{"formula": "cubic Cu3 O4 Y1", "sg": "Pm-3n, #223", "case": "neutral O_i, 32-atom cell", "xc": "r2SCAN", "density of states within about 0.4 eV of the Fermi level [states/eV per atom]": 0.384}
{"formula": "trigonal Cu3 Ni2 Pt1(11-20) surface", "sg": "P3m1, #156", "case": "3.9 Å film", "xc": "HISS", "net magnetic moment [μB per atom]": 0.4}
{"formula": "tetragonal Al1 Cu2 Pt1", "sg": "P4/mmm, #123", "xc": "r2SCAN", "density of states within about 0.4 eV of the Fermi level [states/eV per atom]": 0.352}
{"formula": "tetragonal Al3 Ni1 Pt1 Rh1", "sg": "P4mm, #99", "case": "neutral Al_Pt, 24-atom cell, from the pure elements", "xc": "r2SCAN", "formation energy [eV]": 2.0}
{"formula": "Au1 Cu1 Hf1 In1", "case": "(110) surface slab, about 9 Å thick", "xc": "PBEsol", "work function [eV]": 4.6}
{"formula": "rhombohedral Ge11 Sn1", "sg": "R3, #146", "xc": "r2SCAN", "lattice constant a [Å]": 7.016, "lattice constant c [Å]": 20.08}
{"formula": "rhombohedral Co1 O2 Pt1", "sg": "R-3m, #166", "case": "Si_Co, 1 in 7", "xc": "r2SCAN", "density of states within about 0.4 eV of the Fermi level [states/eV per atom]": 0.399}
{"formula": "cubic Au7 Ni1", "sg": "Fm-3m, #225", "case": "neutral V_Au (next to 12 Au), 32-atom cell", "xc": "r2SCAN", "mean outward shift of the defect site's first shell of neighbours [Å]": -0.061, "largest shift of a host atom [Å]": 0.061}
{"formula": "orthorhombic ordered MoIn0.5Ga0.5O4", "sg": "Imm2, #44", "xc": "MACE-MPA-0 (machine-learned potential)", "volume [Å³ per atom]": 12}
{"formula": "cubic Cu3 Pt1", "sg": "Pm-3m, #221", "case": "As_Pt, 1 in 8", "xc": "r2SCAN", "lattice constant a [Å]": 3.686, "mean distance from the doped site to its 12 nearest neighbours [Å]": 2.616, "change in volume per atom [%]": 0.251}
{"formula": "MgSc2SnO6", "sg": "R3", "case": "Zn substituting for Mg, 1 in 4", "xc": "r2SCANh", "calculated widest gap near the Fermi level [eV]": 5.212, "calculated gap between filled and empty levels [eV]": 5.212}
{"formula": "ScBr3", "case": "Te substituting for Br in a sheet, 1 in 24", "xc": "HSE06", "remark": "doubtful", "calculated widest gap near the Fermi level [eV]": 1.841}